compound & space group & theory & remark & result \\
\hline
triclinic CaWSeO$_3$ & P1, No. 1 & DFT (PBEsol) & doubtful: the cell and its end members may not have kept one structure & mixing energy relative to CaWO$_4$ and CaWSe$_4$ in the I41/a structure 101.2 meV per atom \\
monoclinic Au$_2$ZnSiSe$_2$S$_2$ & C2, No. 5 & DFT (PBEsol) & - & mean atomic volume 21.5 Å^3/atom \\